Simulation summary

Compound & Symmetry & System & Functional & Result \\
\hline
monoclinic Ca$_{3}$Zn$_{4}$Si$_{2}$ & C2/m & - & r2SCAN meta-GGA & ρ × λ (worst axis) 37.6 ×10⁻¹⁶ Ω m² \\
CdVBr4 & C2/m & - & r²SCAN+U+rVV10 shifted to the HSE06 gap & threshold energy for direct absorption of 1 per micrometer 3.68 eV; calculated offset of the absorption onset above the band gap 0.55 eV; threshold energy for direct absorption of 10 per micrometer 4.16 eV; direct-transition absorption coefficient α(589 nm) 0.00 per μm; ideal solar conversion efficiency of a 0.5 micron thick PV cell without phonon-assisted absorption 0.9 % \\
Cs2LiGdBr6 & Fm-3m & - & r²SCAN+rVV10 shifted to the HSE06 gap & static index of refraction (electronic only) 1.76; ion-clamped dielectric constant 3.09; real refractive index (589 nm) 1.79; Abbe number V$_{d}$ 40; threshold energy for direct absorption of 1 per micrometer 5.16 eV; calculated offset of the absorption onset above the band gap 0.07 eV \\
C14 YRu$_{2}$ & - & - & r2SCAN meta-GGA & shear elastic modulus 40.3 GPa; elastic modulus 112 GPa; Poisson's coefficient ν 0.39; crystal density 9.14 g/cm3; K 176 GPa; elastic anisotropy index Aᵁ 0.27 \\
triclinic CoV$_{3}$(PO$_{4}$)$_{4}$ & P1 & - & r²SCAN+U & shear elastic modulus 51.8 GPa; elastic modulus 118 GPa; Poisson's coefficient ν 0.14; crystal density 3.60 g/cm3; K 55.0 GPa; elastic anisotropy index Aᵁ 0.32 \\
cubic Cs$_{2}$HgTe & Fm$\bar{3}$m & - & r²SCAN+rVV10 & calculated VBM–CBM gap 2.08 eV \\
orthorhombic Sc$_{2}$InN & Cmcm & - & r2SCAN meta-GGA & imaginary dielectric function ε$_{2}$ (interband only) at 0.5 eV 19; imaginary dielectric function ε$_{2}$ (interband only) at 0.75 eV 18; imaginary dielectric function ε$_{2}$ (interband only) at 1 eV 18; imaginary dielectric function ε$_{2}$ (interband only) at 1.25 eV 16; imaginary dielectric function ε$_{2}$ (interband only) at 1.5 eV 14; imaginary dielectric function ε$_{2}$ (interband only) at 2 eV 13 \\
tetragonal Sr$_{2}$NiIr$_{3}$Ga$_{4}$ & P$\bar{4}$m2 & 193Ir Mössbauer spectrum & r2SCAN meta-GGA & mean IS (vs. metallic Ir) 0.86 mm/s \\
monoclinic (CO$_{2}$)(Cl$_{2}$) & C2/m & - & r²SCAN+rVV10 shifted to the HSE06 gap & refractive index n along [010] at λ = 589 nm 1.46; refractive index at 589 nm in a direction 47° from the a axis 1.47; index of refraction at 589 nm for light polarized 28° from the c-axis 1.89 \\
triclinic Ca$_{2}$Ru$_{7}$O$_{18}$ & P$\bar{1}$ & - & r2SCAN meta-GGA & magnetic moment per atom 0.00 μ_B/atom \\
tetragonal SrLaPd$_{4}$Si$_{4}$ & P4/mmm & - & r2SCAN meta-GGA & ρ × λ (worst axis) 12.6 ×10⁻¹⁶ Ω m² \\
monoclinic NiRh$_{6}$Cu & C2/m & - & r2SCAN meta-GGA & shear elastic modulus 124 GPa; elastic modulus 319 GPa; Poisson's coefficient ν 0.29; crystal density 11.7 g/cm3; K 254 GPa; elastic anisotropy index Aᵁ 0.48 \\
orthorhombic YCuGa$_{2}$ & Cmmm & - & r2SCAN meta-GGA & unscreened free-electron (Drude) plasma energy 5.52 eV; minimum unscreened plasma energy over polarizations 5.01 eV; energy of the lowest plasmon mode 14.08 eV; plasmonic figure of merit −ε′/ε″ at 633 nm 0.25; α$_{s}$ (opaque sample) 41 %; daylight transmittance of a 10 nm film 39 % \\
tetragonal CaPt$_{2}$In$_{7}$ & I4/mmm & - & r2SCAN meta-GGA & imaginary dielectric function ε$_{2}$ (interband only) at 0.5 eV 101; imaginary dielectric function ε$_{2}$ (interband only) at 0.75 eV 62; imaginary dielectric function ε$_{2}$ (interband only) at 1 eV 39; imaginary dielectric function ε$_{2}$ (interband only) at 1.25 eV 21; imaginary dielectric function ε$_{2}$ (interband only) at 1.5 eV 14; imaginary dielectric function ε$_{2}$ (interband only) at 2 eV 17 \\
Ca2ZrTiN4 & P2/m & - & r2SCAN meta-GGA & electron DOS effective mass 0.63 m₀; electron effective density of states (Nc) at room temperature 1.3e+19 per cm³; energy of the next conduction band above the lowest one 0.01 eV; hole effective mass 0.46 m₀; hole DOS effective mass 0.59 m₀; effective density of states in the valence band at room temperature 1.1e+19 per cm³ \\
monoclinic Er$_{2}$CoGe$_{2}$ & C2/m & - & r2SCAN meta-GGA & mean Bader atomic volume of erbium 16.3 Å³; mean Bader atomic volume of cobalt 16.6 Å³; mean Bader atomic volume of germanium 23.0 Å³ \\
monoclinic Ba$_{2}$Pd$_{6}$InGe & C2/m & - & r2SCAN meta-GGA & elastic modulus c$_{44}$ 28.6 GPa; elastic modulus c$_{55}$ 23.2 GPa; elastic modulus c$_{66}$ 31.5 GPa; elastic modulus c$_{15}$ -7.3 GPa; elastic modulus c$_{25}$ -15.2 GPa; elastic modulus c$_{35}$ -9.0 GPa \\
tetragonal Cs$_{2}$V$_{4}$O$_{9}$ & I$\bar{4}$2d & - & r²SCAN+U & bulk modulus divided by modulus of rigidity 2.13; longitudinal wave velocity 4.15 km s⁻¹; v$_{t}$ 2.23 km s⁻¹; Debye velocity 2.49 km s⁻¹; Debye temperature T$_{D}$ 290 K; glass limit of κ$_{lat}$ 0.73 W/(m·K) \\
hexagonal ScNbRh$_{6}$ & P$\bar{6}$m2 & - & r2SCAN meta-GGA & volume per atom 14.7 Å³/atom \\
tetragonal Sr$_{2}$MgIn$_{7}$ & P$\bar{4}$m2 & - & r2SCAN meta-GGA & 450 nm reflectance 64 %; 550 nm reflectance 59 %; 633 nm reflectance 62 %; 650 nm reflectance 62 % \\
monoclinic LiGeVO$_{5}$ & P2$_{1}$/m & - & r²SCAN shifted to the HSE06 gap & threshold energy for direct absorption of 1 per micrometer 4.17 eV; calculated offset of the absorption onset above the band gap 0.31 eV; threshold energy for direct absorption of 10 per micrometer 4.24 eV; direct-transition absorption coefficient α(589 nm) 0.00 per μm; ideal solar conversion efficiency of a 0.5 micron thick PV cell without phonon-assisted absorption 0.0 % \\
hexagonal Sc$_{4}$GaAlN$_{2}$ & P$\bar{6}$m2 & - & r2SCAN meta-GGA & ΔE$_{f}$ -1.29 eV/atom \\
monoclinic Ba$_{2}$RhIrGa$_{6}$ & C2/m & - & r2SCAN meta-GGA & Fermi-level density of states 0.28 per eV per atom \\
tetragonal Ti$_{2}$Ni$_{2}$Pt$_{2}$ZnAl & P$\bar{4}$m2 & - & r2SCAN meta-GGA & average Ti Bader charge 1.54 e; average Ni Bader charge -0.56 e; average Pt Bader charge -2.07 e; average Zn Bader charge 0.29 e; average Al Bader charge 1.88 e \\